Compound	Symmetry	System	Method	Remark	Result
MgZn7Se8	F-43m	W_Zn, an ordered alloy, on the 4b site with 4 Se neighbours at a mean 2.47 Å	HSE06 hybrid DFT	-	zero phonon line (hole capture at charge +1) 1.27 eV; relaxation energy (hole capture at charge +1) 0.44 eV; mean phonon energy (hole capture at charge +1) 22 meV; lower bound on the Huang Rhys factor (hole capture at charge +1) 20.1; classical barrier to nonradiative capture (hole capture at charge +1) 0.39 eV; emission peak if radiative (hole capture at charge +1) 0.83 eV
YAG (Y3Al5O12)	-	Fe_Al, on the 24d site with 4 O neighbours at a mean 1.77 Å	DD-RSH-CAM	this method missed its lab check on levels	zero phonon line (hole capture at charge -1) 5.64 eV; relaxation energy (hole capture at charge -1) 1.31 eV; mean phonon energy (hole capture at charge -1) 79 meV; lower bound on the Huang Rhys factor (hole capture at charge -1) 16.6; classical barrier to nonradiative capture (hole capture at charge -1) 3.60 eV; emission peak if radiative (hole capture at charge -1) 4.34 eV
BN	F-43m	Au on B's site	DD-RSH-CAM	-	zero phonon line (electron capture at charge 0) 3.41 eV; relaxation energy (electron capture at charge 0) 0.47 eV; mean phonon energy (electron capture at charge 0) 123 meV; lower bound on the Huang Rhys factor (electron capture at charge 0) 3.8; classical barrier to nonradiative capture (electron capture at charge 0) 4.66 eV; emission peak if radiative (electron capture at charge 0) 2.94 eV